First-principles data

When the C15 NdIr<sub>2</sub> (211) surface is calculated with GGA-PBEsol, the specific surface energy is 2.1 J/m^2.
When the (112) surface of Zr4CuGe [P4/mcc] is calculated with r²SCAN, the specific surface energy is 1.8 J/m^2.
We ran r²SCAN on the (001) surface of La3Cu4Sb4 [Immm] and found that its specific surface energy is 0.6 J/m^2.
When the La<sub>7</sub>GaTi<sub>8</sub>Sb<sub>8</sub>O<sub>48</sub> (10-10) surface [P312] is calculated with GGA-PBEsol (remark: may be polar), the specific surface energy is 1.3 J/m^2.
We ran r²SCAN on the (010) surface of Y2IrO6 [P212121] and found that its specific surface energy is 1.1 J/m^2.
When the Sr<sub>2</sub>InN (130) surface [Cmcm] is calculated with r²SCAN, the specific surface energy is 0.6 J/m^2.
We ran r²SCAN on the NaCuSe<sub>2</sub> (010) surface [Pnnm] and found that its specific surface energy is 0.2 J/m^2.
We ran r²SCAN on the Ta<sub>5</sub>W<sub>3</sub> (102) surface [P4/mmm] and found that its specific surface energy is 3.2 J/m^2.
When the (210) surface of antiperovskite Sc3AlC [Pm-3m] is calculated with r²SCAN+rVV10, the specific surface energy is 2.2 J/m^2.
We ran r²SCAN on the (0001) surface of BaPd6Ga4 [P-6m2] and found that its specific surface energy is 1.1 J/m^2.
When the Mn<sub>3</sub>Fe<sub>2</sub> (10-11) surface [R-3m] is calculated with r²SCAN, the specific surface energy is 1.7 J/m^2.
When the ZrTiAl (0001) surface [P6<sub>3</sub>/mmc] is calculated with r²SCAN, the specific surface energy is 2.0 J/m^2.
We ran r²SCAN+rVV10 on the Y<sub>3</sub>Cu<sub>2</sub>Ga (010) surface [Cmcm] and found that its specific surface energy is 1.1 J/m^2.
When the Mg<sub>2</sub>Si<sub>2</sub>AsP<sub>3</sub> (201) surface [C2] is calculated with r²SCAN, the specific surface energy is 0.9 J/m^2.
When the BaAu<sub>2</sub>SnS<sub>4</sub> (010) surface [C222<sub>1</sub>] is calculated with r²SCAN+rVV10, the specific surface energy is 0.5 J/m^2.
We ran r²SCAN+U on the (10-12) surface of Na2BaMnV2O8 [P-3] and found that its specific surface energy is 0.6 J/m^2.
When the Sc<sub>2</sub>TiPt<sub>3</sub> (111) surface [P4/mmm] is calculated with r²SCAN, the specific surface energy is 1.4 J/m^2.
When the (411) surface of Er3Cu3Sb4 [I-43d] is calculated with r²SCAN+rVV10, the specific surface energy is 1.4 J/m^2.
We ran r²SCAN on the Zr<sub>2</sub>PdGa<sub>3</sub> (20-1) surface [Cm] and found that its specific surface energy is 1.6 J/m^2.
We ran r²SCAN+rVV10 on the (211) surface of fcc Ir [Fm-3m] and found that its specific surface energy is 3.5 J/m^2.
We ran r²SCAN on the (001) surface of YTiNbO6 [P21/c] and found that its specific surface energy is 1.1 J/m^2.
We ran GGA-PBEsol on the (201) surface of Nb14S5 [Pnma] and found that its specific surface energy is 1.9 J/m^2.
When the (101) surface of PtCuAl4 [P4/mmm] is calculated with r²SCAN, the specific surface energy is 1.4 J/m^2.
When the Sm<sub>3</sub>Au<sub>3</sub>Bi<sub>4</sub> (411) surface [I-43d] is calculated with r²SCAN+rVV10 (remark: may be polar), the specific surface energy is 1.1 J/m^2.
When the (20-21) surface of Ir2Ge3 [P63/mmc] is calculated with r²SCAN, the specific surface energy is 1.2 J/m^2.
When the (010) surface of Li3BiSiO5 [Pna21] is calculated with r²SCAN, the specific surface energy is 0.3 J/m^2.
When the MgCuAs (100) surface [Pnma] is calculated with GGA-PBEsol, the specific surface energy is 0.9 J/m^2.
We ran r²SCAN on the La<sub>3</sub>Zn<sub>2</sub>Ga<sub>9</sub> (123) surface [Immm] and found that its specific surface energy is 0.8 J/m^2.
We ran GGA-PBEsol on the Sc<sub>5</sub>Ni<sub>4</sub>Si<sub>6</sub> (012) surface [Immm] (spin polarization neglected) and found that its specific surface energy is 1.8 J/m^2.
We ran r²SCAN on the (001) surface of Ta2Be3 [Cmcm] and found that its specific surface energy is 3.1 J/m^2.
We ran r²SCAN+rVV10 on the Hf<sub>4</sub>C<sub>3</sub>O (010) surface [Cmmm] and found that its specific surface energy is 2.1 J/m^2.
When the Cd<sub>4</sub>TeSe<sub>3</sub> (102) surface [I-42m] is calculated with r²SCAN, the specific surface energy is 0.3 J/m^2.